## Si3H8 adsorbed on Si-terminated MnP-type RhSi(011) (axes b < a < c) precovered with 8.8 Cl per nm², 1.58 nm² cell
RPBE//rev-vdW-DF2 results
remark: the same calculation in rev-vdW-DF2 missed its lab check on clean surfaces
energy of adsorption (negative = exothermic): 0.97 eV

## Pt(CH2CHCH2)2 + NH3 + H2 thermal ALD of Pt on an Pt(111) substrate, reactants dosed in the order listed, doses: 10 Pa for 2 s then 100 Pa for 10 s then 100 Pa for 10 s, with 5 s purges
a mean-field microkinetic model on r2SCAN+rVV10//rev-vdW-DF2 (worse than guessing on published processes) results
remark: this model missed its lab check; the precursor already loosens a ligand as it lands; the model has no sink for the precursor's carbon, so any that stays limits growth; no sign that the precursor is stable; the window has gaps; near this end, growth that counts as self-limited may still rise with the dose
ALD window upper limit (scan range 50–400 °C): 400 °C

## α-cristobalite SiO2(101) with 4.9 single silanols per nm², band of the symmetric Ge-O stretch of OH bonded to Ge (one mode per cell) at the reacting site before the step Ge-O-H* + HfCl4 → Ge-O-HfCl3* + HCl (earlier: GeCl4 binds at O-H and loses Cl as HCl, then H2O replaces the grafted group's Cl with OH, releasing HCl (three times)), 1.6 nm² cell
DFT (PBEsol) results
remark: not checked against measurements; less sure, as it couples to atoms that were held; rough, from few k-points
infrared intensity per cell, sum of the two in-plane polarizations: 13 km/mol

## hexagonal La2O3 [P-3m1], N on O's site next to interstitial H, charge +1, spin 1/2, on the O site with 6 La at a mean 2.73 Å, about C1 symmetry, nucleus: La with 6 O at 2.32 to 2.76 Å and 1 N at 2.80 Å, 2.8 Å from the atom with the most spin
DD-PBE0 on HSE06 geometries results
remark: this charge is never the stable one
spin density integrated over the atom's Voronoi cell: -0.005 electrons

## beta-silicon nitride, vacancy on the Si sublattice, in the q = -4 charge state
HSE06 (partly with r2SCAN force constants) + T-matrix results
remark: not checked against measurements; the defect's scattering is probably a little low; a charged defect's resonance can depend on the cell's size; this method makes the pure crystal's conductivity far too high; a lower structure may have been missed; this charge state may not be the stable one
frequency of the lowest phonon-scattering resonance, sharp or broad, determined from scattering phase shifts: 5.1 THz

## added Ni atom in a-In2O3, mean over the most stable site of each cell
r2SCAN+rVV10 on r2SCAN geometries results
remark: not checked against measurements; a learned potential made the glass; charge or spin leaves the guest in some cells; an electronic state is unsure; a charge between them is left out, as it didn't stay on the guest; inside a band
transition level (-1/+2) above Ev: 1.48 eV

## lattice diffusion of B in Ir
DFT (r2SCAN) results
remark: this method missed its lab check
E_mig (interstitial B): 2.40 eV

## TS for the homogeneous vapor-phase exchange of ligands that converts TiHF3 and SiH4 into TiH2F2 and SiH3F, reaction path with spin multiplicity 1
ωB97X-D3(BJ) results
length of the forming Si–F bond: 1.83 angstrom
forming-bond Si-F Mayer BO: 0.57

## complexation reaction [HfCl3(H2O)4]⁺ + Cl⁻ → [HfCl4(H2O)2] + 2 H2O in water
r2SCAN-D4/SMD//B3LYP-D4 with no outer waters results
remark: the same calculation in ωB97M-V/SMD missed its lab check; the method's mean absolute error on like measurements is 10.1 log units
log stability constant (log₁₀ K) at 25 °C: 9.8

## monoclinic zirconium dioxide, Cl-O pair (Cl_O–O_i), charge -2, spin 1/2, on the O site with 3 Zr at a mean 2.09 Å, about C1 symmetry, nucleus: Cl with 4 Zr at 2.46 to 2.79 Å and 6 O at 2.52 to 2.81 Å, part of the defect, 2.48 Å from the atom with the most spin
hybrid DFT (HSE06) results
remark: the isotropic part lacks core polarization; in a test radical the isotropic part was over 25% off the all-electron value
³⁵Cl isotropic HFCC: -3.81 MHz
b(³⁵Cl) (with A∥ = a + 2b): -0.45 MHz

## H-covered Si(001)-2×1, neutral In atom on Si's site, 2.36 nm² cell
r2SCAN+rVV10 results
remark: its k-points omit Γ, so the gap may be too wide
computed gap of the thin slab with its surface states (with In in the fourth atomic layer (between the dimer rows)): 0.10 eV
computed gap of the thin slab with its surface states (with In in the fourth atomic layer (under a dimer row)): 0.14 eV
computed slab band gap including surface states, with In in the sixth atomic layer: 0.17 eV

## substitutional Co on Mo sites at the (114)[1-10] symmetric tilt grain boundary of C11b-MoSi2, site of lowest segregation energy, one solute atom per 0.81 nm²
DFT (r2SCAN) results
shortest Co–Si interatomic distance involving the solute: 2.29 angstrom
shortest Co–Mo interatomic distance involving the solute: 2.99 angstrom
Bader partial charge of the Co impurity atom: -0.48 e
magnetic moment of the Co solute (Hirshfeld): 0.00 Bohr magnetons
Voronoi atomic volume of segregated Co: 12.8 Å^3

## clean Ta(110), surface Ta atom (bonded to 10 Ta, and to 5 C of the adsorbate; level with the adsorbate-free surface's top heavy atom) beside intact adsorbed HfCp(NMe2)3, adsorption density 0.81 nm⁻²
r2SCAN ΔSCF on r2SCAN+rVV10 geometries results
remark: its lab check passed, but had no case like this; partly dissociated, with a bond stretched by over 18%
Ta 4f7/2 core-level binding energy relative to EF (calibrated against one experimental peak): 22.12 eV
Ta 4f7/2 relative binding energy (substrate line set to zero): 0.56 eV
initial-state component of the Ta 4f7/2 binding energy shift with respect to the substrate line: 0.50 eV
final-state term of ΔEB(Ta 4f7/2) relative to the substrate peak: 0.06 eV

## AlH2(acac) adsorbed on Al-terminated NiAl(100), acac: acetylacetonate
optB88-vdW//rev-vdW-DF2 results
remark: the same calculation in rev-vdW-DF2 missed its lab check on binding energies; a bond is so stretched that an adsorbate may be little more than its pieces
harmonic Gibbs free energy of adsorption at 10 Pa and 200 °C: -2.24 eV
harmonic Gibbs free energy of adsorption at 10 Pa and 300 °C: -1.92 eV
harmonic Gibbs free energy of adsorption at 10 Pa and 400 °C: -1.60 eV

## silicon, Sn-Zn pair (Sn_Si–Zn_Si), spin magnetic moments of 1 and 0 μB in charge states -1 and -2, respectively
HISS results
remark: from an extrapolated curve; such barriers missed their lab check, and real ones can be far lower
classical barrier to hole trapping by the defect in charge state -2, from configuration-coordinate curves: 2.48 eV

## orthorhombic nickel monosilicide [Pnma, no. 62], Ir diffusing by the vacancy mechanism, Ir_Si + V_Si start, lowest-energy pair with Ir on the Ni site, axes b < a < c
DFT (r2SCAN) results
remark: this method missed its lab check
diffusion activation energy at constant vacancy concentration: 0.58 eV

## shorted MIM capacitor with a wurtzite AlN(0001) dielectric and Pt(111) electrodes, 8 cation planes thick, fcc Pt strained to fit the film, abrupt single-domain model, with 1/3 H added for each outermost cation at its top interface, polarized away from the top interface
RPBE on r2SCAN+rVV10 geometries results
remark: not checked against measurements; an electrode reconstructed; an electrode reconstructed in the reference capacitor
Δ(E_CBM − EF) at the top interface relative to the stoichiometric termination: -0.11 eV

## antipolar orthorhombic Pbca Hf0.5Zr0.5O2 with cation fractions of 9.38% scandium and 9.38% phosphorus, stress-free, Hf13Zr13Sc3P3O64 SQS supercell, one configuration
r2SCAN+rVV10 results
remark: not checked against measurements
energy referenced to the polar Pca21 structure: 48.8 meV per formula unit

## amorphous In-Zn mixed oxide with a molar In-to-Zn ratio of 1:3, O atom (bonded to 3 Zn; 2.91 Å from the defect) at an O vacancy with one H 3.7 Å away (charge -1; as H on metal; the missing O was bonded to 4 Zn; the metals nearest to the vacant site are Zn at 1.3 Å, Zn at 1.7 Å, Zn at 1.7 Å, Zn at 2.8 Å and In at 3.3 Å)
LAK on r2SCAN geometries results
remark: such values missed their lab check; a learned potential made the glass; it may ionize in a larger cell; metals trap two of the electrons, and in HSE06 such forms are almost never as stable as charge +1; includes a lasting rearrangement of the glass
NQCC C_Q for ¹⁷O: -2.59 MHz

## clean Rh(111), ordered monolayer of the amine C4H11N (R-NH2 → RNH2*, R = butyl), 4.6 molecules/nm², 2 per cell
optB88-vdW on rev-vdW-DF2 geometries results
remark: this kind of calculation missed its lab check; such changes were mostly too negative; noisy by about 0.05 eV
ΔΦ: -3.12 eV

## polar orthorhombic hafnia [Pca21, no. 29], N-Sr pair (N_O–Sr_Hf), charge +2, at a 3-fold site of O, C1 symmetry, local vibrational mode: the 2nd highest of 2, an asymmetric O-N-O stretch
PBEsol at r2SCAN's lattice results
remark: its lab check passed, but had no case like this
harmonic wavenumber: 968 cm^-1

## Ge4SeS3 [P-1], interstitial O, an ordered alloy
DD-RSH-CAM results
d_min(O–Ge), q = 0: 1.71 angstrom
d_min(O–Ge), q = -2: 1.91 angstrom

## O vacancy with added 2 F near the interface of Al-doped HfO2/SiO2 on Si(001), 0.5 Å into the amorphous SiO2 from interface 2, the first interface of SiO2 with HfO2
HISS results
remark: one site in one model; shallow levels aren't counted
q for all EF within the Si band gap: 0.00 e

## amorphous Ga-Zn mixed oxide with a molar Ga-to-Zn ratio of 1:5, O atom (neighbours Ga at 1.88 Å (which has 4 O), Zn at 1.93 Å (4 O), Zn at 2.09 Å (4 O), Zn at 2.10 Å (4 O); 1.54 Å from the defect) at an O vacancy (charge +2; the missing O was bonded to 1 Ga and 3 Zn; nearest metals Zn at 1.8 Å, Zn at 2.1 Å, Zn at 2.3 Å, Ga at 2.5 Å and Zn at 3.2 Å), broadening of 1 eV, energy axis shifted so the ZnO peak matches experiment
r2SCAN with half a core hole results
remark: not checked against measurements; a learned potential made the glass
O K-edge peak absorption cross section (single peak): 1.17 Mb

## epitaxial Al0.25Ga0.75N on GaN(0001) with no misfit strain relaxation, Ga atom (bonded to 1 H at 1.84 Å and 4 N at 1.98 to 2.04 Å; bonded to the added H; 4.2 Å into the Al0.25Ga0.75N from the interface at the Ga face (0001) of GaN) at interstitial H (charge -1; 4.8 Å into the Al0.25Ga0.75N from the interface at the Ga face (0001) of GaN) in a stack
r2SCAN ΔSCF on HSE06 geometries results
remark: atoms' shifts narrowly missed their lab check; one small model of the interface; the alloy is an ordered stand-in
XPS binding-energy shift of Ga 2p from the same atom's defect-free value: -0.70 eV

## amorphous In-Ga mixed oxide with a molar In-to-Ga ratio of 1:5, Ga atom (bonded to 4 O; 3.77 Å from the defect) at an O vacancy (charge +2; the missing O was bonded to 3 Ga; nearest metals Ga at 1.7 Å, Ga at 2.1 Å, Ga at 2.2 Å, Ga at 2.5 Å and Ga at 3.3 Å)
DFT (r2SCAN) results
remark: such values missed their lab check; a learned potential made the glass
gallium-71 quadrupolar coupling C_Q: -12.5 MHz
asymmetry ηQ of the quadrupole coupling tensor: 0.71

## cubic platinum dialuminide [Fm-3m, no. 225], freestanding 0.63-nm-thick (110)-oriented thin film, 3 atomic layers thick, [1-10] transport direction, T = 300 K
PBEsol on rescaled r2SCAN geometries results
remark: not checked against measurements
conductance per unit width in the ballistic limit (Fermi energy shifted by -0.2 eV): 5.77 G₀/nm
conductance per unit width in the ballistic limit (Fermi energy shifted by -0.1 eV): 6.54 G₀/nm
conductance per unit width in the ballistic limit (Fermi energy shifted by +0.1 eV): 5.41 G₀/nm
conductance per unit width in the ballistic limit (Fermi energy shifted by +0.2 eV): 5.03 G₀/nm

## tetragonal Ti2CN [I41/amd, no. 141], La diffusing by the vacancy mechanism, ordered alloy, substitutional on the Ti site, paired with a Ti vacancy
RPBE on r2SCAN geometries results
remark: the same calculation in r2SCAN missed its lab check
diffusion activation energy at constant vacancy concentration: 3.49 eV

## alpha-Al2O3 [R-3c], Cl on O's site next to Y on Al's site, charge +2, spin 1/2, about C1 symmetry, nucleus: O with 3 Al at 1.87 to 2.00 Å, with the most spin
hybrid DFT (HSE06) results
l = 1 component of the spin population in the atom's PAW sphere: 0.568 electrons

## thermal ALD of TiSi on Si-terminated TiSi(210) (axes b < c < a) from TiI4, then SiCl4, then H2, doses: 10 Pa for 2 s then 100 Pa for 10 s then 100 Pa for 10 s, with 5 s purges
a mean-field microkinetic model on rev-vdW-DF2 (worse than guessing on published processes) results
remark: this model missed its lab check; some by-products' volatility is assumed; no growth of TiSi; that may be false, as this functional puts deposition too far uphill; not yet steady
net growth per cycle of silicon at a deposition temperature of 200 °C: 0.00 atoms/nm²
net growth per cycle of titanium at a deposition temperature of 200 °C: 0.00 atoms/nm²
net growth per cycle of silicon at a deposition temperature of 300 °C: 0.0083 atoms/nm²
net growth per cycle of titanium at a deposition temperature of 300 °C: 0.00 atoms/nm²

## Ga–N bond cleavage in Ga(OH)F(H2O)-NHGa(OH)2(H2O) (a cluster model of GaN) by HF together with H3O⁺ in aqueous solution, extra explicit H2O: 3, etchant: 1 mol/L, preassociated, pathway: metal binds incoming ligand first
ωB97M-V/C-PCM//B3LYP-D4 results
remark: this method missed its lab check; includes the metal's uptake of water; the metal may hold too few waters; forms with a further bridge, which can be much lower, were left out
free energy of the pre-reaction complex with respect to the isolated reactants at 25 °C: -32.2 kJ mol⁻¹
Gibbs energy with respect to the infinitely separated reactants of the intermediate with the bond intact and a new group other than water coordinated to the metal at 25 °C: -60.8 kJ mol⁻¹
G(TS2) − G(separated reactants) for Ga–N bond breaking with H transfer at 25 °C: 20.3 kJ mol⁻¹
ΔG(separated reactants → product complex) at 25 °C: -111.6 kJ mol⁻¹

## amorphous Nb2O5, reaction Nb-O + NH3 → Nb-NH2 + H-O of one molecule with one Nb-O bond, at one 1.86 Å bond picked for a low product, with the attacked Nb bonded to 5 O, and the leaving O to 2 Nb at an angle of 110° to the bond
r2SCAN on r2SCAN+rVV10 geometries results
remark: barely checked against measurements; a learned potential made the glass; other bonds change too; probably about 0.2 eV too low, to judge by coupled cluster on molecules; the search is unsure in glasses with a metal; the attacked bond doesn't fully break
Ea (from the molecule's lowest state next to the bond): 1.11 eV